1. TiN (100), bare, reaction LaCp3 → C15H14La* + H* (by C-H scission, with the H going to the surface's N; LaCp3 = tris(cyclopentadienyl)lanthanum), 1.16 nm² surface unit cell, gas-phase pressure of 10 Pa: transition-state theory on rev-vdW-DF2//r2SCAN+rVV10 (remark: this method missed its lab check on sticking probabilities; the product can fall back, so it assumes a further step that takes 1 s; with estimated vibrations) log10(net TOF / s⁻¹) at 150 °C, without competing reactions -10.7, log10(net TOF / s⁻¹) at 250 °C, without competing reactions -11.4, log10(net TOF / s⁻¹) at 350 °C, without competing reactions -11.8, log10(net TOF / s⁻¹) at 450 °C, without competing reactions -12.1
2. wurtzite CoO(0001) with 5.7 bridging OH per nm² (a model of cobalt's native oxide), carrying the product of Ru(EtCp)2 → C14H17Ru* + H* (by C-H scission, and then H2O leaves to the gas, taking the surface's OH with it), reaction Ru(EtCp)(C7H8)* + H2 → RuH(C7H8)* + EtCpH, 1.40 nm² surface unit cell, gas-phase pressure of 10 Pa: transition-state theory on r2SCAN+rVV10 (remark: not checked against measurements; a higher saddle may lie on the way; a lower path may exist; a spin crossing wasn't calculated; other bonds change too; the precursor's own reaction is doubtful) log10(net TOF / s⁻¹) at 150 °C, without competing reactions -19.4, log10(net TOF / s⁻¹) at 250 °C, without competing reactions -14.1, log10(net TOF / s⁻¹) at 350 °C, without competing reactions -10.6, log10(net TOF / s⁻¹) at 450 °C, without competing reactions -8.2
3. amorphous HfO2 surface with an OH density of 6.7 nm⁻², tetrakis(dimethylamido)hafnium adsorbed on a full inhibitor layer of (3-aminopropyl)triethoxysilane (bound by APTES + H* → SiC7H18NO2* + C2H6O; 1.7 per nm²), 1.19 nm² surface unit cell, gas-phase pressure of 10 Pa: transition-state theory on r2SCAN+rVV10 (remark: not checked against measurements; one patch of a glass that a learned potential made; with estimated vibrations) log₁₀ of the equilibrium fractional surface coverage of the undissociated molecule at 250 °C, reactions excluded -7.2
4. bare Ru(0001), reaction Si(OH)(OtBu)3 → Si(OH)(OtBu)2* + OtBu* (Si(OH)(OtBu)3 = tris(tert-butoxy)(hydroxy)silane) at a full inhibitor layer of aniline (bound by aniline → C6H6N* + ½ H2; 1.9 per nm²), 1.57 nm² cell: optB88-vdW//r2SCAN+rVV10 (remark: not checked against measurements; from a constrained structure, not a true saddle; the inhibitors move aside, over an unknown barrier) TS energy relative to separated reactants 2.11 eV, ΔE‡ (from the adsorbed state) 3.83 eV, TS energy on the inhibited surface relative to that on the uninhibited surface, each at its best site 3.11 eV
5. amorphous SiO2 with 4.1 OH per nm², H2O adsorbed on a full inhibitor layer of butyltrihydroxysilane (bound by Si(nBu)(OH)3 + H* → SiC4H11O2* + H2O; 2.8 per nm²), 1.45 nm² cell: transition-state theory on rev-vdW-DF2//r2SCAN+rVV10 (remark: r2SCAN+rVV10 missed its lab check on layers' densities and losses; one patch of a glass that a learned potential made; the slab has a lower form) Arrhenius desorption activation energy of the intact molecule at 250 °C 0.65 eV, common logarithm of k_des in s⁻¹ for the molecularly adsorbed species leaving intact at 150 °C 8.3, common logarithm of k_des in s⁻¹ for the molecularly adsorbed species leaving intact at 250 °C 9.8, common logarithm of k_des in s⁻¹ for the molecularly adsorbed species leaving intact at 350 °C 10.8, common logarithm of k_des in s⁻¹ for the molecularly adsorbed species leaving intact at 450 °C 11.5
6. clean copper (111) surface, reaction HfCp2Me2 → HfC11H13* + CH3* (HfCp2Me2 = bis(cyclopentadienyl)dimethylhafnium) at a full inhibitor layer of butanethiol (bound by BuSH → C4H9S* + ½ H2; 6.1 per nm²), less one molecule per cell,, 1.48 nm² surface unit cell, gas-phase pressure of 10 Pa: transition-state theory on r2SCAN+rVV10 (remark: not checked against measurements; a surface atom is drawn up, over an unknown barrier; from a constrained structure, not a true saddle; the final products' energy is unknown; the inhibitors move aside, over an unknown barrier; with estimated vibrations) log10(net TOF / s⁻¹) at 150 °C, without competing reactions -60.7, log10(net TOF / s⁻¹) at 250 °C, without competing reactions -49.5, log10(net TOF / s⁻¹) at 350 °C, without competing reactions -41.8
7. W(110), with half a layer of O in threefold hollows (2×1), reaction MoO2Cl2 → MoOCl2* + O*, 1.13 nm² cell, gas at 10 Pa: transition-state theory on r2SCAN+rVV10 (remark: this method missed its lab check on sticking probabilities; a bond of the adsorbed molecule is much longer than in the gas; a higher saddle may lie on the way; a structure isn't fully relaxed; the path was followed in a higher electronic state; with estimated vibrations) log₁₀ of the Arrhenius prefactor for the surface reaction starting from the adsorbed state, in s⁻¹, at 250 °C 13.2, log10 of the rate constant from the adsorbed state in s⁻¹ at 250 °C 10.7
8. non-crystalline Si3N4 with 4.3 surface NH2 and 4.3 surface NH per square nanometer, reaction N-[C6H12BO2]* + HfCl4 → N-HfCl3* + [C6H12BO2]Cl at a full inhibitor layer of pinacolborane (bound by HBpin + H* → BC6H12O2* + H2; 1.7 per nm²), surface cell area 1.16 nm²: r2SCAN+rVV10 (remark: an unconfirmed saddle; one patch of a glass that a learned potential made; the slab has a lower form) reacting B-Cl distance at the transition state 1.85 Å, reacting Hf-N distance at the transition state 2.13 Å, reacting B-N distance at the transition state 2.28 Å, reacting Hf-Cl distance at the transition state 3.78 Å
9. dimerized (100) face of Si0.5Ge0.5 (2×1 reconstruction, every dimer atom singly H-terminated), reaction Si-H* + Si3H8 → Si-SiH(SiH3)2* + H2, surface cell area 1.22 nm²: rev-vdW-DF2//r2SCAN+rVV10 (remark: r2SCAN+rVV10 missed its lab check on barriers; one random arrangement of the alloy) ΔE‡ (from the adsorbed state) 1.90 eV, TS energy relative to separated reactants 1.45 eV